According to MEAM (force field), the NiPt(11-20) surface (space group R-3m) (slab thickness = 8.0 Å) has an E_surf of 2.10 J m⁻².
At the r2SCAN+rVV10 level, MnNiCl₂Br₂ (space group C2/m) shows a largest on-site spin moment of 4.445 μB.
At the r2SCAN+D3(BJ) level, a sheet of Mo2S3Se (space group Pm) (4 layers) shows an energy of cleavage of 0.49 J m⁻².
At the MACE-MPA-0 (machine-learned potential) level, the neutral O vacancy (V_O) (site 1 of 4) in Y₂TaNbO₈ (space group C2) (24-site supercell, all Δμ = 0 relative to the elemental phases) shows a formation enthalpy of 6.10 eV.